| Formula | Space group | System | Functional | Remark | ΔE_sub [eV] |
|---|---|---|---|---|---|
| triclinic S2Sb4SeTe3 | P1 | substitutional Br impurity at the Se site (Br_Se), on 1 of 4 sublattice sites | SCAN+rVV10 | doubtful | -0.27 |
| cubic Al6Cd4O12Te | I-43m | substitutional Pb impurity at the Al site (Pb_Al), on 1 of 12 sublattice sites | PBEsol | - | 6.86 |